DFT results

r2SCAN meta-GGA predicts that the (110) surface of La21Fe8C12Bi7 (space group Fm-3m) (ending in 2 Bi over 2 La and 4 La) has a magnetic moment within the atomic spheres of the uppermost Fe atoms of 2.17 Bohr magnetons.